| crystal | space group | case | method | remark | result |
|---|---|---|---|---|---|
| wurtzite GaN | P63mc | S on N's site next to interstitial F, charge 0, Cs symmetry, local vibrational mode: the highest of 7, mostly of atoms other than the defect's F | HSE06 at r2SCAN's lattice | - | harmonic frequency 790 cm-1 |
| hydroxylated α-Al2O3(0001), with 15.3 bridging OH per nm² | - | band of the bend of OH bonded to two Al (the 3rd highest in wavenumber of 3 such; 4 modes per cell) at the reacting site after the step O-H* + O-MoF5* → (O)2MoF4* + HF (earlier: MoF6 binds at O-H and loses F as HF), 1.4 nm² cell | r2SCAN+rVV10 | such values missed their lab check in r2SCAN+rVV10; the product may have lower forms | ω_harm (intensity-weighted mean) 822 cm-1; harmonic vibrational frequency upon H-to-D isotopic substitution 701 cm-1 |
| hydroxylated wz-ZnO(0001) with 5.6 OH per nm² in bridging positions | - | band of the bend of OH bonded to three Zn (the lower in wavenumber of 2 such; one mode per cell) at the reacting site before the step O-H* + HfCl4 → O-HfCl3* + HCl, computational cell 1.1 nm² in area | DFT-PBEsol | such values missed their lab check in r2SCAN+rVV10; the slab has an unscreened polarization field; less sure, as it couples to atoms that were held | harmonic vibrational frequency 415 cm-1 |
| clean W(110) | - | band of the up-and-down vibration of H bonded to three W (mixed with the in-plane vibration of H bonded to three W; one mode per cell) at the reacting site after the step EtSH → SEt* + H* (EtSH dissociates at a bond to H), computational cell 1.1 nm² in area | DFT-PBEsol | such values missed their lab check in r2SCAN+rVV10; the product may have lower forms | harmonic vibrational frequency 1244 cm-1 |
| β-Si3N4(0001) with 6.0 NH2 and 6.0 NH per nm² | - | band of the rock of CH3 bonded to N (the lower in wavenumber of 2 such; 2 modes per cell) at the reacting site before the step N-Hf(NH2)(NEtMe)2* + NH3 → N-Hf(NH2)2(NEtMe)* + HNEtMe (earlier: Hf(NEtMe)4 binds at N-H and loses NEtMe as HNEtMe, then NH3 replaces the grafted group's NEtMe with NH2, releasing HNEtMe), 1.5 nm² cell | r2SCAN+rVV10 | such values missed their lab check in r2SCAN+rVV10 | ω_harm (intensity-weighted mean) 1118 cm-1; harmonic vibrational frequency upon H-to-D isotopic substitution 869 cm-1 |
| hydroxylated α-cristobalite SiO2(101) (single silanols, 4.9 OH/nm²) | - | band of the antisymmetric Si-C stretch of CH3 bonded to Si (mixed with the motion of the slab's own bonds; rock of CH3 bonded to Si; 2 modes per cell) at the reacting site before the step O-SiMe3* + AlMe3 → O-AlMe2* + SiMe4 (earlier: SiMe3(NMe2) binds at O-H and loses NMe2 as HNMe2), computational cell 1.6 nm² in area | r2SCAN+rVV10 | such values missed their lab check in r2SCAN+rVV10; less sure, as it couples to atoms that were held | ω_harm (intensity-weighted mean) 690 cm-1; harmonic vibrational frequency upon H-to-D isotopic substitution 589 cm-1 |
| clean Rh(111) | - | band of the antisymmetric Rh-C stretch of C bonded to O and three Rh (mixed with the skeletal bend at C bonded to O and three Rh; skeletal bend at Rh bonded to C and 9 Rh; 2 modes per cell) at the reacting site after the step CoCp(CO)2 → Co(C5H5)(CO)* + CO*, computational cell 1.0 nm² in area | rev-vdW-DF2 | such values missed their lab check in r2SCAN+rVV10; the product may have lower forms | ω_harm (intensity-weighted mean) 315 cm-1 |
| bare Mo(110) | - | band of the antisymmetric C-H stretch of CH3 bonded to Mo and Si (2 modes per cell) at the reacting site after the step SiMe3(NMe2) → SiMe3* + NMe2*, 1.1 nm² cell | rev-vdW-DF2 | such values missed their lab check in r2SCAN+rVV10; the product may have lower forms | ω_harm (intensity-weighted mean) 3008 cm-1 |
| otherwise H-passivated (110) surface of Si | - | band of the bend of SiH bonded to three Si (2 modes per cell) at the reacting site after the step Cl* + H* → HCl(g) (at two top atoms that face each other across a trough (Ge-Cl and Ge-H)), computational cell 1.3 nm² in area | r2SCAN+rVV10 | the product may have lower forms | ω_harm (intensity-weighted mean) 623 cm-1; harmonic vibrational frequency upon H-to-D isotopic substitution 466 cm-1 |
| bixbyite scandium oxide | - | (Zr_Sc + N_O) complex, charge 0, C1 symmetry, local vibrational mode: the only one | RPBE at r2SCAN's lattice | its lab check passed, but had no case like this | harmonic frequency 747 cm-1 |
| 4H-SiC | P63mc | Ga on Si's site next to interstitial C, 4H polytype, charge 0, Cs symmetry, local vibrational mode: the only one, mainly a stretch of C-C | HSE06 at r2SCAN's lattice | - | harmonic frequency 1849 cm-1 |
| α-quartz germanium dioxide | - | (H_i + N_O) complex, charge 0, C1 symmetry, local vibrational mode: the 2nd highest of 3, a bend or wag of H across its bond to N | RPBE at r2SCAN's lattice | - | harmonic frequency 1207 cm-1 |
| clean Ir(111) | - | band of the C-O stretch of CO bonded to Co and Ir (one mode per cell) at the reacting site after the step CoCp(CO)2 → Co(C5H5)(CO)* + CO*, computational cell 1.0 nm² in area | r2SCAN+rVV10 | such values missed their lab check in r2SCAN+rVV10; the product may have lower forms | harmonic vibrational frequency 1837 cm-1; harmonic vibrational frequency upon H-to-D isotopic substitution 1837 cm-1 |
| cubic yttrium oxide | No. 206 | O_i center, charge +1, C1 symmetry, local vibrational mode: the only one, mainly a stretch of O-O | PBEsol at r2SCAN's lattice | its lab check passed, but had no case like this | harmonic frequency 1012 cm-1 |
| bare monoclinic HfO2(-111) | - | band of the C-H stretch of CH3 bonded to N (the lower in wavenumber of 2 such; one mode per cell) at the reacting site after the step SiMe2(NMe2)2 → SiMe2(NMe2)* + NMe2*, 1.3 nm² cell | r2SCAN+rVV10 | such values missed their lab check in r2SCAN+rVV10; the product may have lower forms | harmonic vibrational frequency 3078 cm-1; anharmonic wavenumber estimated from a Morse potential 2948 cm-1; harmonic vibrational frequency upon H-to-D isotopic substitution 2275 cm-1 |
| amorphous InGaZnO4 with 6.9 OH per nm² | - | band of the bend of OH bonded to two Zn (the lower in wavenumber of 2 such; one mode per cell) at the reacting site before the step O-H* + O-AlCl2* → (O)2AlCl* + HCl (earlier: AlCl3 monomer binds at O-H and loses Cl as HCl), 1.2 nm² cell | rev-vdW-DF2 | such values missed their lab check in r2SCAN+rVV10; one small patch, and a learned potential made the glass; other bonds also changed, which the equation doesn't show | harmonic vibrational frequency 731 cm-1 |
| AlN(10-10), clean surface | - | gain peak (mostly the antisymmetric C-H stretch of CH3 bonded to N; the 2nd highest in wavenumber of 4 such) in the infrared difference spectrum (after less before, reacting groups only, field normal to the surface, 20 cm-1 line width) of the step Hf(NMe2)4 → Hf(NMe2)3* + NMe2*, computational cell 0.9 nm² in area | r2SCAN+rVV10 | the product may have lower forms | harmonic vibrational frequency 3017 cm-1 |
| bixbyite In2O3 | Ia-3 | Al on In's site next to N on O's site, charge +2, C1 symmetry, local vibrational mode: the 2nd highest of 3 found about its light atoms, shared by the defect's Al and N | HSE06 at r2SCAN's lattice | its lab check passed, but had no case like this | harmonic frequency 685 cm-1 |
| ruthenium(0001) carrying a quarter monolayer of oxygen in hcp hollows, (2×2) | - | band of the C-C stretch of CH bonded to two C and Ru (mixed with the bend of CH bonded to two C and Ru; the highest in wavenumber of 3 such; 3 modes per cell) at the reacting site after the step RuCp2 → C10H9Ru* + H* (RuCp2 dissociates at a C-H bond of a ring), computational cell 1.0 nm² in area | r2SCAN+rVV10 | such values missed their lab check in r2SCAN+rVV10; the product may have lower forms | ω_harm (intensity-weighted mean) 1385 cm-1; harmonic vibrational frequency upon H-to-D isotopic substitution 1328 cm-1 |
| cubic magnesium oxide | No. 225 | (Na_Mg + B_Mg) complex, charge -1, Cs symmetry, local vibrational mode: the highest of 3 | DFT (r2SCAN) | its lab check passed, but had no case like this | harmonic frequency 793 cm-1; harmonic LVM frequency for ¹⁰B instead of ¹¹B at the defect B site 818 cm-1 |
| 2H-WS2 | P63/mmc | Mo on W's site next to interstitial H, 2H polytype, at the measured lattice, charge 0, Cs symmetry, local vibrational mode: the 3rd highest of 4, a bend or wag of H across its bond to S | DFT (r2SCAN) | - | harmonic frequency 595 cm-1 |
| hexagonal La2O3 | P-3m1 | N on O's site, charge +4, at a 4-fold site of O, C1 but nearly Cs symmetry, local vibrational mode: the 2nd highest of 3, an asymmetric O-N-O stretch | PBEsol at r2SCAN's lattice | its lab check passed, but had no case like this | harmonic frequency 897 cm-1 |